Calculated properties

Task: estimate the r2SCAN+rVV10 result for NpO$_{2}$(IO$_{3}$)$_{2}$ (No. 14).
Answer: theoretical band gap E$_{g}$ 0.97 eV

Q: What does DFT-HSE06 give for Cs2RhU3O12 (R-3m, no. 166)?
A: The theoretical band gap E$_{g}$ is 1.59 eV.

Task: estimate the r2SCAN+U+rVV10 result for C$_{6}$H$_{18}$N$_{2}$O$_{10}$Te$_{2}$V$_{2}$ (No. 14).
Answer: theoretical band gap E$_{g}$ 3.29 eV

Task: estimate the DFT-HSE06 result for Cu$_{3}$O$_{2}$ (No. 166).
Answer: theoretical band gap E$_{g}$ 0.00 eV

Q: What does DFT-HSE06 give for CCl$_{2}$F$_{2}$ (No. 43)?
A: The theoretical band gap E$_{g}$ is 7.27 eV.

Task: estimate the DFT-r2SCAN result for PtSbSe (No. 31).
Answer: theoretical band gap E$_{g}$ 0.00 eV

Task: estimate the DFT-HSE06 result for TiWO$_{4}$ (No. 65).
Answer: theoretical band gap E$_{g}$ 0.31 eV

Task: estimate the DFT-r2SCAN result for HoNi4As2 (P42/mnm, no. 136) (remark: 4f levels left out).
Answer: theoretical band gap E$_{g}$ 0.00 eV

Task: estimate the DFT-r2SCAN result for CeCs$_{2}$O$_{4}$Zn (I$\bar{4}$, no. 82).
Answer: theoretical band gap E$_{g}$ 2.19 eV

Q: What does DFT-HSE06 give for RbThReN$_{4}$ (No. 11)?
A: The theoretical band gap E$_{g}$ is 3.42 eV.

Task: estimate the GW (G0W0@HSE06) result for Zn$_{2}$Sn$_{2}$Sb$_{3}$As (No. 5).
Answer: theoretical band gap E$_{g}$ 0.51 eV

Q: What does DFT-r2SCAN give for YAgAu2Ga2 (P-3m1)?
A: The theoretical band gap E$_{g}$ is 0.00 eV.

Q: What does DFT-HSE06 give for Sr$_{3}$TiTaO$_{7}$ (No. 44)?
A: The theoretical band gap E$_{g}$ is 0.00 eV.

Task: estimate the r2SCAN+rVV10 result for C$_{26}$H$_{22}$CuN$_{4}$O$_{10}$ (No. 2).
Answer: theoretical band gap E$_{g}$ 1.40 eV

Task: estimate the DFT-HSE06 result for C$_{4}$H$_{7}$NO$_{6}$P$_{2}$S$_{2}$ (No. 2).
Answer: theoretical band gap E$_{g}$ 3.87 eV

Task: estimate the DFT-HSE06 result for CoTiTeO$_{6}$ (No. 163).
Answer: theoretical band gap E$_{g}$ 3.46 eV